DFT results

Calculations on 1,3-dimethylimidazol-2-ylidene adsorbed on bare monoclinic WO3(001) (coverage 0.92 per nm², intact) with r2SCAN+rVV10 (remark: a self-trapped state could be lower; the gap nearly closes, so it's sensitive to the cell and method) yield an E_slab+ads − E_slab − E_ads,free of -3.07 eV. With optB88-vdW//PBE0-D3(BJ), we obtain for the gas-phase reaction MoO2 → MoO + O (remark: not checked against measurements) a ΔrH(298 K) of 691.6 kJ mol⁻¹.